Relaxed structures from a DFT study of the gas-phase ligand exchange VOCl3 + AlI3 → VOCl2I + AlClI2

They can include metastable forms and fragments. Learned potentials proposed many of the starting structures.

A free molecule (2 Cl, 1 I, 1 O and 1 V atoms, singlet), relaxed in ωB97X-D3(BJ):
5
pbc="F F F"
V -0.034 0.124 0.055
Cl 1.956 0.394 0.752
Cl -1.263 -0.824 1.507
I -0.028 -1.187 -2.033
O -0.631 1.493 -0.282

The products' complex (1 Al, 3 Cl, 3 I, 1 O and 1 V atoms, singlet), relaxed in ωB97X-D3(BJ):
9
pbc="F F F"
V 0.65 -1.436 -0.047
Cl -1.695 0.833 1.665
Cl 0.847 -1.953 1.972
Cl 2.206 -2.256 -1.194
O 0.647 0.143 -0.209
Al -0.53 1.647 0.101
I 1.019 3.45 0.697
I -1.67 1.765 -2.081
I -1.474 -2.192 -0.903

The reactants' complex (1 Al, 3 Cl, 3 I, 1 O and 1 V atoms, singlet), relaxed in ωB97X-D3(BJ):
9
pbc="F F F"
V -0.476 1.072 -1.053
Cl 0.781 2.456 -0.133
Cl 0.298 0.448 -2.895
Cl -2.377 1.912 -1.335
O -0.611 -0.18 -0.097
Al 0.403 -1.269 1.175
I -0.835 -3.384 1.162
I 2.585 -1.231 0.017
I 0.232 0.176 3.159

An intermediate (1 Al, 3 Cl, 3 I, 1 O and 1 V atoms, singlet), relaxed in ωB97X-D3(BJ):
9
pbc="F F F"
V 0.126 0.729 1.374
Cl -0.226 2.781 1.919
Cl -0.373 -0.191 3.255
Cl -0.537 -1.431 0.44
O 1.633 0.617 1.199
Al -0.191 -0.936 -1.702
I -0.649 1.528 -1.102
I -1.947 -1.867 -3.116
I 2.165 -1.231 -2.266
